Calculated properties

crystal, symmetry, case, theory, remark, result
rutile tin(IV) oxide, No. 136, "H_i-In_Sn complex, lowest-energy configuration for each charge state", hybrid DFT (HSE06), the supercell may bias an open shell's anisotropy; not checked against measurements, "P_min (q = +1, EF at VBM), lowest principal value of the elastic dipole tensor Pij (P > 0 for expansion) 1.0 eV; elastic dipole tensor, middle principal component, q = +1, EF at VBM, positive if the defect expands the lattice 10.3 eV; maximum principal elastic dipole, charge +1, EF − E_VBM = 0 (positive for expansion) 17.5 eV"
the aqueous cleavage of the Si-F bond of SiH3-F by water (helped by HF), -, "3 further explicit waters, etchant at 1 mol/L, associative path", ωB97M-V/C-PCM//B3LYP-D4, this method missed its lab check, Gibbs energy of activation at 25 °C taken as the largest increase from the reactants or any preceding minimum 67.7 kJ mol⁻¹; log10 of the per-bond transition state theory rate in s⁻¹ at 25 °C in 1 M etchant 0.9
otherwise clean GaAs(001)-c(4×4)α, -, "reaction AsH3(g) + CH3* → AsH2* + CH4(g) (exchange with a surface group; the molecule's H atom bonds to the surface group's C atom, and the rest of the molecule stays on the surface) at a surface Ga atom, a neighbouring As bears H, the dimer is the middle one of its block, 1.28 nm² cell", r²SCAN+rVV10, -, TS distance between the H and C atoms that become bonded 1.38 Å; TS bond length of the As–H bond that is cleaved 1.89 Å; TS bond length of the Ga–C bond that is cleaved 2.19 Å; minimum possible magnitude of the imaginary frequency at the saddle point 1131 cm^-1
H-terminated Si(100)-(2×1) (one H per dimer atom), -, "gain peak (mostly the Si-H stretch of SiH bonded to three Si) in the infrared difference spectrum (after less before, reacting groups only, field normal to the surface, 20 cm-1 line width) of the step Si-H* + HfBr4 → Si-HfBr3* + HBr, 1.2 nm² per periodic cell", r²SCAN+rVV10, "not checked against measurements; this method's intensities are noisy on Si and Ge, and weak ones by twofold or more; the product may have lower forms", "per-cell gain in infrared absorption intensity, given as that of one equally tall line 5.9 km/mol"
gaseous GeMe2F2, -, name: difluorodimethylgermane, ωB97M-V without VV10//ωB97X-D3(BJ), not checked against measurements, average static electronic dipole polarizability 8.02 Å^3
4H-carborundum, -, "V_Si-N_C complex, 4H polytype, charge 0, spin 3/2, on the hexagonal site of C and the quasi-cubic site of Si, about Cs symmetry, nucleus: Si with 4 C at 1.85 to 1.89 Å, 1.85 Å from the atom with the most spin, mean of 4 alike", r²SCAN on HSE06 geometries, a state with opposed spins is lower; not HSE06's ground state; the isotropic part lacks core polarization, Si-29 contact hyperfine constant 11.0 MHz; A_dip(²⁹Si) (A∥ = A_iso + 2A_dip) 0.26 MHz
neutral Mg atom interacting with a neutral Pd atom in vacuum, -, "lowest state found, positive when the dipole vector (− to +) points toward Pd", scalar-relativistic r²SCAN, -, dipole moment function μ(R) at R = 1.8 Å -1.09 D; dipole moment function μ(R) at R = 2 Å -1.25 D; dipole moment function μ(R) at R = 2.2 Å -1.30 D
BN, F-43m, "interstitial F, charge +1", DFT (r2SCAN), -, 2nd to 3rd shortest F–B interatomic distance 2.04 Å; radial force constant kr between F and each of the 2nd to 3rd closest neighbouring B atoms 7.6 eV/Å²
neutral Be atom interacting with a neutral Lu atom in vacuum, -, "spin-polarized (unrestricted), lowest state found", scalar-relativistic MP2, "less sure, as one determinant describes the pair poorly; unlike r2SCAN's", net number of unpaired spins at a separation of 1.6 Å 3
Mn solute at the Σ5 (210)[001] STGB in bcc Mo, -, areal solute density 1.13 atoms/nm², DFT (PBEsol), the same calculation in r2SCAN missed its lab check, "E_seg at the most stable site (reference: most stable site in bulk Mo, negative = bound) -0.88 eV"
amorphous InGaZnO4, -, "O atom (neighbours Zn at 1.98 Å (which has 4 O), In at 2.09 Å (5 O), In at 2.16 Å (5 O), In at 2.16 Å (5 O)), defect-free, quenched sample 1, 1 eV broadening, energy scale calibrated to ZnO's measured peak", r²SCAN with a full core hole, such values missed their lab check; a learned potential made the glass, O K-edge absorption threshold (taken at a cross-section of 0.25 Mb) 531.92 eV; absorption-weighted mean photon energy ⟨E⟩ at the O K edge from 528 to 548 eV 538.62 eV; energy of the 1st of 5 peaks in the oxygen K-edge X-ray absorption spectrum 533.3 eV; O K-edge absorption peak energy (2nd of 5 peaks) 536.2 eV; O K-edge absorption peak energy (3rd of 5 peaks) 539.4 eV; oxygen K-edge absorption peak energy (4th of 5 peaks) 542.0 eV
Al vacancy on Al/Ni-terminated D513 Ni2Al3(01-11), -, "most stable termination, unreconstructed", DFT (PBEsol), the same calculation in r2SCAN missed its lab check on pure metals' adatoms; its lowest form is Ni vacancy plus Ni on Al's site; a lower form of the defect may exist; this ideal face wouldn't be stable in equilibrium, "migration energy Em for motion along [100] 0.66 eV; total activation energy of diffusion (E_form + E_mig) in the [100] direction, stoichiometric crystal at 300 °C 2.08 eV; diffusion barrier along [100] measured from the lowest-energy metastable state on the pathway 0.47 eV; migration energy Em for motion across [100] 1.63 eV; total activation energy of diffusion (E_form + E_mig), direction perpendicular to [100], stoichiometric crystal at 300 °C 3.05 eV; hopping barrier across [100] measured from the deepest metastable state on the hop path 1.44 eV"
one Mg atom on free-standing monolayer h-BN with a six-atom hole (one ring) whose 6 rim atoms each carry one H, -, -, RPBE on r²SCAN+rVV10 geometries, not checked against measurements, barrier to cross the sheet from its landing position 1.86 eV
6-atom Cu cluster on bare hexagonal La2O3(0001), -, unreacted with the surface, DFT (PBEsol), the same calculation in r2SCAN+rVV10 missed its lab check, energy of the heaped or upright form less the flat-lying form 0.07 eV
aqueous [Ru(CH3N5)2(OH)2(H2O)2]⁺, -, "octahedral, doublet, ligand bound by 2 ring N, protonated at ring N ×2; ligand, in any protonation state: 5-aminotetrazolate", B3LYP-D4/C-PCM with 12 explicit outer waters, -, mean length of the bonds between Ru and the ligand's endocyclic N 2.069 Å; average Ru–OH bond length 1.970 Å; average ruthenium–water bond length 2.127 Å; number of hydrogen bonds donated to outer-sphere water molecules 6; no. of H-bonds accepted from outer H₂O 6
amorphous InGaZnO_x (In/Ga/Zn molar ratio 3/1/1), -, "O atom (neighbours Ga at 1.87 Å (which has 5 O), In at 2.13 Å (5 O), In at 2.16 Å (6 O), In at 2.51 Å (6 O)), pristine, quenched model 2, 1 eV broadening, energies calibrated against the measured ZnO peak", r²SCAN with half a core hole, such values missed their lab check; a learned potential made the glass, O K-edge absorption threshold (taken at a cross-section of 0.25 Mb) 532.04 eV; absorption-weighted mean photon energy ⟨E⟩ at the O K edge from 528 to 548 eV 538.53 eV; energy of the 1st of 4 peaks in the oxygen K-edge X-ray absorption spectrum 533.9 eV; O K-edge absorption peak energy (2nd of 4 peaks) 536.0 eV; O K-edge absorption peak energy (3rd of 4 peaks) 538.1 eV; oxygen K-edge absorption peak energy (4th of 4 peaks) 545.8 eV
surface decomposition of TiHBr3* to TiBr3* + H* on the Al termination of Al3Ti(110), -, -, optB88-vdW//rev-vdW-DF2, this method puts whole depositions too far uphill; the program warned about an electronic state, "reaction energy relative to isolated adsorbed species, without coadsorbate interactions 0.38 eV"
gaseous Mo(CF3)Cl5⁻, -, "doublet, anion of: pentachloro(trifluoromethyl)molybdenum", ωB97X-D3(BJ), -, ZPE 0.554 eV
gaseous CoI3, -, name: cobalt triiodide, binary-encounter-Bethe (BEB) theory on Hartree-Fock orbitals with an ωB97M-V threshold, not checked against measurements; Hartree-Fock's electronic state may differ from DFT's, electron-impact TICS at 70 eV 17.1 Å²; electron-impact TICS at 100 eV 15.8 Å²; electron-impact TICS at 200 eV 11.8 Å²; electron-impact TICS at 500 eV 6.72 Å²; electron-impact TICS at 1000 eV 4.05 Å²
Ca3Pd2, No. 148, crystal structure from r2SCAN, hybrid DFT (HSE06), -, mean Fermi velocity vF 5.56 ×10⁵ m/s
an isolated pair of neutral Si and Ru atoms, -, "lowest electronic state found, head-on collision, by centre-of-mass energy", scalar-relativistic PBE0, not checked against measurements, distance of closest approach at 1000 eV 0.524 Å; distance of closest approach at 3000 eV 0.3548 Å
gaseous FeI(CO)⁺, -, "quintet, cation of: carbonyliodoiron", ωB97X-D3(BJ), -, distance between Fe and I 2.375 Å; distance between Fe and C 2.210 Å; angle C-Fe-I 177 degrees
a-Ta2Si, -, amorphized by a melt-quench cycle, DFT (PBEsol), a learned potential made the glass, Si–Si distance of closest approach 2.29 Å; shortest Si–Ta distance 2.43 Å; Ta–Ta distance of closest approach 2.54 Å
F-terminated m-HfO2(-111) (18.3 F nm⁻²), -, "surface Hf atom (bonded to 4 F and 4 O; 2.2 Å below the adsorbate-free surface's top heavy atom) beside intact adsorbed RuO4, coverage = 0.76/nm2", r²SCAN ΔSCF on r²SCAN+rVV10 geometries, "its lab check passed, but had no case like this; the surface is metastable, as it has a lower form; a bond of the surface opens; less sure for a transition metal in a compound", XPS chemical shift of Hf 4f7/2 from the substrate component 1.04 eV; initial-state contribution to the Hf 4f7/2 core-level shift relative to the substrate peak 0.74 eV; final-state term of ΔEB(Hf 4f7/2) relative to the substrate peak 0.30 eV